First-principles data

LDA run on cubic YB6 (space group Pm-3m), (111) surface plane, 7.0 Å film finished: average nearest-neighbor distance = 1.775 Å, slab thickness between the outermost nuclei = 5.434 Å, minimum nearest-neighbour distance = 1.597 Å
PBEsol run on hexagonal MoP (space group P-6m2), (11-20) surface plane, 8.0 Å film finished: average nearest-neighbor distance = 2.397 Å, slab thickness between the outermost nuclei = 6.642 Å, minimum nearest-neighbour distance = 2.366 Å
PBEsol run on orthorhombic PtNiSi2 (space group Pmc2_1), (010) surface plane, 17.4 Å film finished: average nearest-neighbor distance = 2.316 Å, slab thickness between the outermost nuclei = 16.03 Å, minimum nearest-neighbour distance = 2.263 Å
PBE+D3(BJ) run on monoclinic YLuCl6 (space group C2), sheet, 3 layers finished: average nearest-neighbor distance = 2.601 Å, distance between the outermost atomic planes = 14.91 Å, mean interlayer d-spacing = 5.976 Å
PBE+D3(BJ) run on rhombohedral Sb2S3 (space group R-3m), sheet, 1 layer finished: average nearest-neighbor distance = 2.705 Å, distance between the outermost atomic planes = 6.507 Å, cell parameter a = 3.870 Å
PBE+D3(BJ) run on monoclinic MoSSe (space group Pm), sheet, 1 layer finished: average nearest-neighbor distance = 2.447 Å, distance between the outermost atomic planes = 3.245 Å, cell parameter a = 3.215 Å
PBE+D3(BJ) run on monoclinic MoReS4 (space group Pm), sheet, 2 layers finished: average nearest-neighbor distance = 2.386 Å, distance between the outermost atomic planes = 9.316 Å, mean interlayer d-spacing = 6.025 Å
PBEsol run on HfTiCSi (space group Pmn21), (100) surface, 6.1 Å film finished: average nearest-neighbor distance = 2.012 Å, slab thickness between the outermost nuclei = 4.723 Å, minimum nearest-neighbour distance = 1.887 Å
PBE run on orthorhombic TaWN2 (space group Imm2), (100) surface plane, 5.8 Å film finished: average nearest-neighbor distance = 2.100 Å, slab thickness between the outermost nuclei = 4.204 Å, minimum nearest-neighbour distance = 2.035 Å
PBE run on MgZnO2 (space group R3m), (11-20) surface, 9.8 Å film finished: average nearest-neighbor distance = 1.945 Å, slab thickness between the outermost nuclei = 8.203 Å, minimum nearest-neighbour distance = 1.868 Å
PBEsol run on tetragonal CuNi (space group P4/mmm), (110) surface plane, 5.3 Å film finished: average nearest-neighbor distance = 2.432 Å, slab thickness between the outermost nuclei = 3.544 Å, minimum nearest-neighbour distance = 2.381 Å
PBEsol run on YAl2N3 (space group Cmc21), (110) surface, 15.0 Å film finished: average nearest-neighbor distance = 1.932 Å, slab thickness between the outermost nuclei = 13.54 Å, minimum nearest-neighbour distance = 1.819 Å